DFT results

Compound; Symmetry; System; Method; Remark; Result
splitting of chemisorbed HN(CH₃)₂ into adsorbed N(CH₃)₂ and a hydrogen adatom on Si-terminated NiSi₂(111); -; -; rev-vdW-DF2; not checked against measurements; reaction energy (each species adsorbed separately) -0.13 eV
IGZO; P2/m; defect pair of a nitrogen-on-oxygen substitution and an oxygen monovacancy, ordered cation sublattice, sites O(2 Ga + 2 Zn, d̄ = 2.03 Å) and O(3 In + 1 Zn, d̄ = 2.12 Å), M = 0 μB at q = +3 and 1 μB at q = +2; DD-r2SCAN; "one charge is never the lowest (negative U); a lower electronic state was found; the pair isn't bound at some charges; one vibration describes it poorly; such values missed their lab check"; "Huang Rhys factor (charge +3, from the geometry of charge +2) 75; effective phonon energy (charge +3, along the +3/+2 configuration coordinate) 26 meV; effective phonon energy (charge +2, along the +3/+2 configuration coordinate) 38 meV"
elementary step CH₃CHC* + * → CH₂CHC* + H* on Ni(111); -; -; optB88-vdW//rev-vdW-DF2; not checked against measurements; reaction energy (each species adsorbed separately) 0.22 eV
elementary step CH₃NH₂* + * → CH₂NH₂* + H* on Ru(0001); -; -; harmonic transition-state theory on r2SCAN+rVV10//rev-vdW-DF2; the same calculation in rev-vdW-DF2 missed its lab check on barriers; "log10 of the forward rate constant in s⁻¹ (200 °C) 6.4; log10 of the forward rate constant in s⁻¹ (300 °C) 7.4; log10 of the forward rate constant in s⁻¹ (400 °C) 8.2; log10 of the backward rate constant in s⁻¹ (300 °C, per site at unit coverages) 4.4; log10 of the reaction probability per collision from the gas (300 °C) 0.0"